Calculated properties

Formula & Symmetry & System & Theory & Result \\
\hline
Ca2Cu6P5 & I4/mmm & no spin & r2SCAN & E_f -0.55 eV per atom \\
C6Cl2Hf3Ta4 & No. 164 & - & r²SCAN+rVV10 & E_f -1.09 eV per atom \\
iron oxyfluoride (FeOF) & No. 31 & transition: Néel & r²SCAN linear response & Curie-Weiss temperature from linear response -1586 K \\
F6FeTl & No. 148 & - & r²SCAN+U & net spin moment 0.00 Bohr magnetons per atom \\
Ag2CrF6 & No. 1 & - & r²SCAN+U & mass density 4.94 g/cm³; energy relative to competing phases 37 meV/atom \\
CoCN2 & P63/mmc & - & r2SCAN & E_f 0.10 eV per atom \\
As2Yb3 & No. 148 & - & PBE & calculated band gap E_g 0.00 eV \\
BeB2CN4 & I-4 & - & HSE06 & calculated direct band gap 5.28 eV \\
NiPaSi & No. 194 & - & r2SCAN & E_f -0.70 eV per atom \\
B3Ir6Pt & No. 160 & - & PET-MAD, harmonic, on a structure that the potential relaxed and DFT didn't & lowest Γ-point optical phonon frequency from a machine-learned potential (negative if imaginary) -29 cm-1; ML-potential frequency of the top Gamma-point phonon excluding the LO shift 653 cm-1; minimum phonon frequency over cell-doubling q-points with a machine-learned interatomic potential (negative values denote imaginary frequencies) -29 cm-1; frequency of the most unstable phonon mode with a machine-learned interatomic potential (negative, or 0 if all modes are stable) -29 cm-1; highest phonon wavenumber calculated with a machine-learning force field 653 cm-1 \\
Co2LiV & No. 225 & - & PBE & cell volume per atom 10.9 Å3/atom \\
F6Li2MgMn & No. 7 & - & PBE & net spin moment 0.00 Bohr magnetons per atom \\